Simulation summary

The Al_Si defect in hafnon (HfSiO₄) was studied in r2SCAN meta-GGA, where its nearest-neighbor Al-O distance (charge state 0) equals 1.70 angstrom, its Al dopant offset from the lattice site at q = 0 equals 0.14 angstrom, its nearest-neighbor Al-O distance (charge state -1) equals 1.73 angstrom and its Al dopant offset from the lattice site at q = -1 equals 0.00 angstrom. Within HSE06 hybrid DFT, the Al_Zn defect in ZnInGaO₄ [R3m, no. 160] is found to have a nearest-neighbor Al-O distance (charge state +1) of 1.81 angstrom and an Al dopant offset from the lattice site at q = +1 of 0.05 angstrom. The Al_Li defect in ferroelectric LiNbO₃ was studied in r2SCAN meta-GGA, where its nearest-neighbor Al-O distance (charge state +2) equals 1.89 angstrom, its Al dopant offset from the lattice site at q = +2 equals 0.15 angstrom, its nearest-neighbor Al-O distance (charge state +1) equals 1.88 angstrom and its Al dopant offset from the lattice site at q = +1 equals 0.16 angstrom. Within DD-RSH-CAM, Al on Sn's site in α-SnO [P4/nmm] is found to have a nearest-neighbor Al-O distance (charge state +1) of 1.81 angstrom and an Al dopant offset from the lattice site at q = +1 of 0.93 angstrom. The Alᵢ defect in ferroelectric orthorhombic ZrO₂ was studied in HSE06 hybrid DFT, where its nearest-neighbor Al-O distance (charge state +3) equals 1.83 angstrom, its nearest-neighbor Al-O distance (charge state +1) equals 1.79 angstrom, its nearest-neighbor Al-O distance (charge state 0) equals 1.81 angstrom and its nearest-neighbor Al-O distance (charge state -1) equals 1.83 angstrom. Within HSE06 hybrid DFT, interstitial Al in Si2ON2 [Cmc21] is found to have a nearest-neighbor Al-O distance (charge state +3) of 2.03 angstrom, a nearest-neighbor Al-O distance (charge state +2) of 2.01 angstrom, a nearest-neighbor Al-O distance (charge state +1) of 2.17 angstrom, a nearest-neighbor Al-O distance (charge state -2) of 1.73 angstrom and a nearest-neighbor Al-O distance (charge state -3) of 1.74 angstrom. Within HSE06 hybrid DFT, the Al_In defect in bixbyite In₂O₃ (Wyckoff 8a site, 6-fold coordinated by O, mean neighbour distance 2.18 Å) is found to have a nearest-neighbor Al-O distance (charge state +2) of 1.85 angstrom, an Al dopant offset from the lattice site at q = +2 of 0.22 angstrom, a nearest-neighbor Al-O distance (charge state 0) of 1.99 angstrom and an Al dopant offset from the lattice site at q = 0 of 0.00 angstrom. Within DD-RSH-CAM, Al on Zn's site in Zn2SnO4 [P4122] (on the 4a site with 6 O neighbours at a mean 2.13 Å) is found to have a nearest-neighbor Al-O distance (charge state +1) of 1.90 angstrom and an Al dopant offset from the lattice site at q = +1 of 0.06 angstrom. Within DD-RSH-CAM, the Al_Hf defect in ferroelectric orthorhombic HfO₂ is found to have a nearest-neighbor Al-O distance (charge state +1) of 1.82 angstrom, an Al dopant offset from the lattice site at q = +1 of 0.46 angstrom, a nearest-neighbor Al-O distance (charge state -1) of 1.88 angstrom and an Al dopant offset from the lattice site at q = -1 of 0.26 angstrom. Within r2SCAN meta-GGA, the Alᵢ defect in rutile TiO₂ is found to have a nearest-neighbor Al-O distance (charge state +3) of 1.77 angstrom and a nearest-neighbor Al-O distance (charge state +2) of 1.78 angstrom. Within HSE06 hybrid DFT, the Al_Ga defect in β-Ga₂O₃ (4i Wyckoff site, 4 O neighbours, mean distance 1.85 Å) (remark: this charge state isn't settled) is found to have a nearest-neighbor Al-O distance (charge state 0) of 1.77 angstrom and an Al dopant offset from the lattice site at q = 0 of 0.01 angstrom. The Alᵢ defect in C-type Sc₂O₃ was studied in r2SCAN meta-GGA, where its nearest-neighbor Al-O distance (charge state +3) equals 1.72 angstrom, its nearest-neighbor Al-O distance (charge state +1) equals 1.80 angstrom and its nearest-neighbor Al-O distance (charge state 0) equals 1.81 angstrom. Within r2SCAN meta-GGA, interstitial Al in α-NbO2 [I41/a] (remark: this charge state isn't settled) is found to have a nearest-neighbor Al-O distance (charge state +3) of 1.79 angstrom. The Al_Te defect in α-TeO₂ [P4₁2₁2, no. 92] was studied in r2SCAN meta-GGA, where its nearest-neighbor Al-O distance (charge state -1) equals 1.74 angstrom, its Al dopant offset from the lattice site at q = -1 equals 0.50 angstrom, its nearest-neighbor Al-O distance (charge state -3) equals 1.77 angstrom and its Al dopant offset from the lattice site at q = -3 equals 0.32 angstrom. The Alᵢ defect in tetragonal PbTiO₃ [P4mm, no. 99] was studied in r2SCAN meta-GGA, where its nearest-neighbor Al-O distance (charge state +3) equals 1.79 angstrom and its nearest-neighbor Al-O distance (charge state +2) equals 1.79 angstrom. Within DD-RSH-CAM, the Alᵢ defect in tetragonal perovskite BaTiO₃ (remark: the perfect host is probably unstable at 0 K; this charge state isn't settled) is found to have a nearest-neighbor Al-O distance (charge state +3) of 1.77 angstrom and a nearest-neighbor Al-O distance (charge state +2) of 1.77 angstrom. Al on Cu's site in Cu2O [Pn-3m] was studied in DD-RSH-CAM (remark: this charge state isn't settled), where its nearest-neighbor Al-O distance (charge state +1) equals 1.74 angstrom, its Al dopant offset from the lattice site at q = +1 equals 0.53 angstrom, its nearest-neighbor Al-O distance (charge state 0) equals 1.76 angstrom and its Al dopant offset from the lattice site at q = 0 equals 0.52 angstrom. Within HSE06 hybrid DFT, the Alᵢ defect in bixbyite Dy₂O₃ is found to have a nearest-neighbor Al-O distance (charge state +3) of 1.74 angstrom, a nearest-neighbor Al-O distance (charge state +2) of 1.73 angstrom, a nearest-neighbor Al-O distance (charge state +1) of 1.83 angstrom, a nearest-neighbor Al-O distance (charge state 0) of 1.85 angstrom and a nearest-neighbor Al-O distance (charge state -1) of 1.81 angstrom.